1. a-InGaZnO4, Ga atom (bonded to 4 O; 3.66 Å from the defect) at interstitial H (charge -1; as a hydroxyl; nearest metals Zn at 2.4 Å, Zn at 2.5 Å, Ga at 2.5 Å, Ga at 2.5 Å and In at 2.8 Å): LAK on r2SCAN geometries (remark: such values missed their lab check; a learned potential made the glass; metals trap two of the electrons, and in HSE06 such forms are almost never as stable as charge +1) ⁷¹Ga quadrupole coupling constant (C_Q) -13.2 MHz
2. amorphous Ga2O3, Ga atom (bonded to 4 O; 3.03 Å from the defect) at an O vacancy holding one H (charge +1; as H on metal; the missing O was bonded to 3 Ga; nearest metals Ga at 1.8 Å, Ga at 2.0 Å, Ga at 2.3 Å, Ga at 3.1 Å and Ga at 3.2 Å): HSE06 on r2SCAN geometries (remark: such values missed their lab check; a learned potential made the glass) ⁷¹Ga quadrupole coupling constant (C_Q) 12.8 MHz